Computed values

HfZrTi₂O₈ (space group P-42m, No. 111); HSE06; formation energy per atom: -3.33 eV atom⁻¹
TaSn₂PtTe₈ (space group P3m1, No. 156); BEEF-vdW (remark: doubtful: it includes the strain energy of another functional's geometry); formation energy per atom: -0.15 eV atom⁻¹
Ta3Nb (space group Cmcm); r²SCAN; formation energy per atom: 0.00 eV atom⁻¹
Na₂RuBr₆ (space group R-3, No. 148); SevenNet-l3i5 (machine-learned potential) (remark: doubtful: it includes the strain energy of another functional's geometry); formation energy per atom: -0.91 eV atom⁻¹
Ag₇Tl (space group Fm-3m, No. 225); r²SCAN+rVV10; formation energy per atom: 0.05 eV atom⁻¹
KAgPtF₆ (space group P312, No. 149); HSE06 (remark: doubtful: it includes the strain energy of another functional's geometry); formation energy per atom: -1.82 eV atom⁻¹
BaGa₂PbO₆ (space group R-3, No. 148); r²SCAN; formation energy per atom: -1.99 eV atom⁻¹
HfMo3N4 (space group C2/m); vdW-DF-cx (remark: doubtful: it includes the strain energy of another functional's geometry); formation energy per atom: -1.11 eV atom⁻¹
MgCd₂Hg₂S₅ (space group C2/m, No. 12); PBEsol; formation energy per atom: -0.50 eV atom⁻¹
Sc₄ZrS (space group C2/c, No. 15); MACE-MPA-0 (machine-learned potential); formation energy per atom: -0.54 eV atom⁻¹
LaIr₂GeSi (space group I4mm, No. 107); HSE06; formation energy per atom: -1.09 eV atom⁻¹
Si₂CGe (space group C2/m, No. 12); PBEsol (remark: doubtful: a label or description may not fit the structure that was computed); formation energy per atom: 0.98 eV atom⁻¹
Ga₅N₂As₂Sb (space group Cm, No. 8); WC (remark: doubtful: it includes the strain energy of another functional's geometry); formation energy per atom: -0.16 eV atom⁻¹
CdAlSbSe (space group R3m, No. 160); PET-OMat-S (machine-learned potential); formation energy per atom: -0.42 eV atom⁻¹
AgHgInTe₃ (space group Cm, No. 8); PBEsol; formation energy per atom: -0.19 eV atom⁻¹
Ni4Te3SO4 (space group I4mm), spins ferromagnetic; r²SCAN (remark: doubtful: it includes the strain energy of another functional's geometry); formation energy per atom: -0.47 eV atom⁻¹
Rb4LiI5 (space group Immm); PET-OMat-S+D3(BJ) (machine-learned potential); formation energy per atom: -1.65 eV atom⁻¹
MnCoPtAu₆ (space group Cm, No. 8); r²SCAN+rVV10 (remark: doubtful: it includes the strain energy of another functional's geometry); formation energy per atom: -0.08 eV atom⁻¹
TaNbS (space group P4mm, No. 99); MS2 (remark: doubtful: it includes the strain energy of another functional's geometry); formation energy per atom: -0.65 eV atom⁻¹
C₅As₄ (space group R3c, No. 161); r²SCAN+D3(BJ); formation energy per atom: 1.38 eV atom⁻¹
Ge₂BiSbSe₆ (space group Cm, No. 8); mBEEF (remark: doubtful: it includes the strain energy of another functional's geometry); formation energy per atom: -0.07 eV atom⁻¹
Au₂InBi₃ (space group Amm2, No. 38); r²SCAN; formation energy per atom: 0.08 eV atom⁻¹
Cu₅Pt₃ (space group P4/mmm, No. 123); SevenNet-l3i5 (machine-learned potential); formation energy per atom: -0.15 eV atom⁻¹
Ti₂PbN (space group R-3m, No. 166); r²SCAN; formation energy per atom: -1.03 eV atom⁻¹